Simulation summary

Q: What does r2SCAN-D4//ωB97X-D3(BJ) give for the post-reactive complex in the gas-phase abstraction reaction of O atoms with IrH(CO)$_4$ to give Ir(CO)$_4$ and OH (triplet) (remark: not checked against measurements; strong spin-orbit coupling is left out)?
A: The enthalpy at 298 K relative to the separated reactants is -151.5 kJ/mol.

Task: estimate the DFT-r2SCAN result for a complex of one oxygen vacancy and 2 fluorine atoms near the interface of Al$_2$O$_3$ on Al$_{0.25}$Ga$_{0.75}$N(0001) (0.8 Å into the amorphous Al2O3 from interface 1, the Ga face, (0001), of Al0.25Ga0.75N against Al2O3) (remark: one site in one model; not checked against measurements).
Answer: binding energy (positive if bound) relative to 2 free F atoms (charge 0 before and after) 10.56 eV and binding energy (positive if bound) relative to 2 free F atoms (Fermi level at the CBM of Al0.25Ga0.75N) 10.56 eV

Q: What does r2SCAN+rVV10//rev-vdW-DF2 give for single Cl atom on RhAl(110) (Al/Rh termination) with 7.9 preadsorbed CH per nm² (1.01 nm² cell) (remark: the same calculation in rev-vdW-DF2 missed its lab check on clean surfaces; the surface itself rearranges; the search may have missed a lower arrangement of the layer)?
A: The adsorption energy (negative if bound) is -3.65 eV and the change in adsorption energy from the clean surface (positive if weaker) is 0.04 eV.

Q: What does PBEsol on HSE06 geometries give for Re on Ti's site in rutile TiO2 (P42/mnm) (charge 0, spin 3/2, about D2h symmetry, nucleus: Ti with 6 O at 1.93 to 1.99 Å, 3.57 Å from the atom with the most spin, mean of 4 alike)?
A: The net spin on the atom (in its Voronoi cell) is 0.051 electrons.

Task: estimate the binary-encounter-Bethe (BEB) theory on G0W0 levels//ωB97X-D3(BJ) result for gaseous NiOI (name: iodooxonickel) (remark: not checked against measurements).
Answer: electron-impact ionization rate coefficient (Maxwellian electrons, kT = 2 eV) 4e-16 m³/s, electron-impact ionization rate coefficient (Maxwellian electrons, kT = 3 eV) 3e-15 m³/s, electron-impact ionization rate coefficient (Maxwellian electrons, kT = 5 eV) 1.7e-14 m³/s and electron-impact ionization rate coefficient (Maxwellian electrons, kT = 10 eV) 7.9e-14 m³/s

Q: What does DFT-PBEsol give for the C54 TiSi$_2$(001)/3C-SiC(111) (Si-terminated) coincidence interface with Ni at a substitutional Si site (one solute atom per 0.59 nm², matched at 3:7 surface cells, rotated by 10.7°, SiC strained by 1.6% and 1%, with a the shortest axis and c the longest) (remark: the same calculation in r2SCAN missed its lab check; an idealized interface, with no sites tried inside the SiC; includes a transfer of charge that parted faces wouldn't have)?
A: The Rice-Wang change in the work of separation per solute atom (negative if embrittling) (solute on the SiC fracture surface) is 2.06 eV.

Task: estimate the DFT-r2SCAN result for an O atom (bonded to 3 Ga; 2.85 Å from the defect) at an O vacancy (charge 0; the missing O was bonded to 2 Ga and 1 Zn; nearest metals Zn at 1.3 Å, Ga at 1.5 Å, Ga at 2.9 Å, Ga at 3.2 Å and Ga at 3.3 Å) in non-crystalline In–Ga–Zn oxide with [In]:[Ga]:[Zn] = 1:4:1 (remark: such values missed their lab check; a learned potential made the glass).
Answer: quadrupole coupling C_Q of ¹⁷O 5.96 MHz and field-gradient asymmetry η 0.59

Q: What does transition-state theory on r2SCAN+rVV10 give for the ligand transfer F* + BCl3 → Cl* + BFCl2, which hands Cl to the added Zn atom (originally bonded to 5 F) on ZnF$_2$(110) with one added ZnF$_2$ unit (1.65 nm² cell) (remark: this method missed its lab check on barriers; the products lie above the transition state)?
A: The log10 of the rate constant of crossing the barrier in s⁻¹ (from the adsorbed state, 150 °C) is 11.0, the log10 of the rate constant of crossing the barrier in s⁻¹ (from the adsorbed state, 250 °C) is 11.4 and the log10 of the rate constant of crossing the barrier in s⁻¹ (from the adsorbed state, 350 °C) is 11.7.